Calculated properties

Q: What does MACE-MPA-0 (machine-learned potential) give for Mo2Ni (No. 140) (remark: without LO-TO splitting)?
A: The ω_max(Γ) is 270 cm^-1.

Task: estimate the r2SCAN result for a neutral C vacancy (site 1 of 8) in TiSi7C8 (Cm) (32-atom cell, from the pure elements).
Answer: formation enthalpy 4.62 eV

Task: estimate the PET-MAD-S 1.6 (machine-learned potential) result for ordered Cd0.2Zn0.8Se0.8Te0.2 (No. 44).
Answer: average volume per atom 25.0 Å³/atom

Q: What does PBEsol give for the (101) surface of Zr2TiGa2 (P4/mbm) (9.9 Å film)?
A: The average DOS within approximately ±0.2 eV of the Fermi level is 1.069 states/eV per atom, the spin polarisation in the vicinity of the Fermi level is -2.41 % and the largest atomic spin magnetic moment is 0.621 μ_B.

Task: estimate the r²SCAN+D3(BJ)+SOC result for the Hg2InRbTe4 (010) surface (No. 23) (4.4 Å film).
Answer: surface energy γ 0.19 J/m^2

Q: What does HISS give for the AlAs2Ga2N (010) surface (No. 8) (7.5 Å film)?
A: The theoretical bandgap energy is 2.45 eV.

Task: estimate the LDA result for a film, in (100) orientation, of Co4Ga3V (about 8 Å thick ({110} on the underlying cubic axes)).
Answer: net spin moment 0.00 μB per atom

Task: estimate the SevenNet-l3i5 (machine-learned potential) result for a neutral Mo-on-Ta antisite in TaNbMo4P6 (P-6m2) (48-atom cell, from the pure elements).
Answer: formation enthalpy 0.77 eV

Q: What does PET-OMat-S (machine-learned potential) give for MnSe6Sr2Ti (No. 164)?
A: The formation energy from the elements is -1.20 eV per atom.

Task: estimate the r²SCAN+D3(BJ) result for a sheet of 1T-PdSe2 (P-3m1) (3 layers).
Answer: cleaving energy 0.69 J/m^2

Q: What does rVV10 give for a Ta dopant on a Th site in BrI5PbTh (No. 9) (1 in 4)?
A: The total spin moment m_s of the cell is 1 μ_B and the largest atomic spin magnetic moment is 0.638 μ_B.

Task: estimate the r2SCAN result for Ag substituting for Mg in MgAl2GeO6 (C2/c) (1 in 4).
Answer: total spin moment m_s of the cell 1 μ_B and largest atomic spin magnetic moment 0.435 μ_B

Q: What does PBEsol give for the CuSb2Tb (100) surface (No. 129) (8.6 Å film)?
A: The average DOS within approximately ±0.2 eV of the Fermi level is 2.095 states/eV per atom, the spin polarisation in the vicinity of the Fermi level is -76.80 % and the largest atomic spin magnetic moment is 5.824 μ_B.

Task: estimate the HSE06 result for Pt2AgB (R3m).
Answer: theoretical bandgap energy 0.00 eV

Q: What does PBEsol+D3(BJ) give for a neutral O interstitial in CdZnO2 (I-42d) (32-atom cell, from the pure elements) (remark: doubtful: it includes the strain energy of another functional's geometry)?
A: The formation enthalpy is 1.38 eV.

Task: estimate the LDA result for a S dopant on an O site (site 1 of 3) in GeO4Sr2 (No. 40) (1 in 24) (remark: doubtful: the cells may differ in a second way, such as a distortion that only some of them made, so their differences needn't come from the stated change).
Answer: theoretical widest gap in the density of states around E_F 3.051 eV and theoretical E_LUMO − E_HOMO 3.051 eV

Q: What does PBEsol give for As2BaLi2 (No. 139)?
A: The isotropic shear modulus μ (Hill approximation) is 35.51 GPa, the modulus of elasticity (Hill average) is 83.03 GPa, the second-order elastic constant C11 is 100.6 GPa, the second-order elastic constant C12 is 19.58 GPa, the second-order elastic constant C13 is 20.17 GPa and the second-order elastic constant C33 is 63.38 GPa.

Task: estimate the TASK result for the AsB2P (110) surface (No. 122) (9.8 Å film).
Answer: CBM depth below vacuum 4.51 eV

When W (Im-3m) is measured, the shear modulus is 160.6 GPa (bcc), the Young's modulus is 407 GPa (bcc, 298 K), the C11 is 501 GPa (cubic, single crystal, 293 K), the C12 is 203 GPa (bcc, single crystal) and the C44 is 151.5 GPa (single crystal).
Q: What does PBEsol give for W (Im-3m)?
A: The average DOS within approximately ±0.4 eV of the Fermi level is 0.461 states/eV per atom, the isotropic shear modulus μ (Hill approximation) is 143.7 GPa, the modulus of elasticity (Hill average) is 375.7 GPa, the second-order elastic constant C11 is 533.4 GPa, the second-order elastic constant C12 is 219.8 GPa and the second-order elastic constant C44 is 135.6 GPa.

Task: estimate the MS-PBEl result for the AgAlHfPd (110) surface (No. 216) (13.6 Å film).
Answer: average DOS within approximately ±0.2 eV of the Fermi level 0.545 states/eV per atom

Task: estimate the PBEsol result for a F dopant on an O site (next to 3 Co and 1 Cu) in CoCrCu2O4 (No. 12) (1 in 16).
Answer: total spin moment m_s of the cell 1 μ_B and largest atomic spin magnetic moment 2.349 μ_B

Q: What does vdW-DF3-opt1 give for the BaGeO6Os (11-20) surface (No. 149) (7.7 Å film)?
A: The VBM depth below vacuum is 5.69 eV.

Task: estimate the PBEsol result for an O dopant on a C site (site 2 of 4) in C7Hf5Ti2 (No. 2) (1 in 14).
Answer: average DOS within approximately ±0.4 eV of the Fermi level 0.172 states/eV per atom

Task: estimate the EAM (force field) result for the Co2Fe (110) surface (No. 12) (6.8 Å film) (remark: doubtful: this method may have relaxed the cell to another structure than the given one).
Answer: surface energy γ 2.06 J/m^2

Task: estimate the LDA result for a neutral S-on-Pt antisite defect (site 3 of 5) in ordered PtSSe0.6Te0.4 (No. 156) (45-atom cell).
Answer: average DOS within approximately ±0.4 eV of the Fermi level 0.287 states/eV per atom

Q: What does r2SCAN give for In7P6Sb (P1)?
A: The cell length a is 4.242 angstrom, the length of lattice vector b is 7.340 angstrom and the c is 12.71 angstrom.

Q: What does rev-vdW-DF2 give for a neutral Ca-on-Sn antisite defect in Ca4PSn (No. 123) (24-atom cell)?
A: The average DOS within approximately ±0.4 eV of the Fermi level is 0.603 states/eV per atom.

Q: What does r2SCAN give for an Al dopant on an As site (next to 3 Pd and 6 Zr) in AsPdZr (No. 157) (1 in 9) (remark: doubtful: the average over energy may be far from the value at the Fermi level itself, and can even change the other way)?
A: The average DOS within approximately ±0.4 eV of the Fermi level is 0.557 states/eV per atom.

Task: estimate the HSE06 result for the CuMgP (001) surface (No. 129) (18.3 Å film).
Answer: nearest-neighbor distance averaged over all atoms 2.517 angstrom, separation of the film's two opposite outermost atomic planes 16.22 angstrom and min. internuclear distance 2.438 angstrom

Task: estimate the r²SCAN+D3(BJ) result for Te substituting for Br in BaH5O3Br (P4/nmm) (1 in 4).
Answer: substitution energy E_sub 3.50 eV

Task: estimate the LDA result for a neutral I-site vacancy (site 2 of 2) in ClCs2I5Nb (No. 107) (36-atom cell, from the pure elements) (remark: doubtful: it includes the strain energy of another functional's geometry).
Answer: formation enthalpy 2.03 eV

Q: What does M06-SX give for Ga2GeSe (No. 122)?
A: The average volume per atom is 23.6 Å³/atom.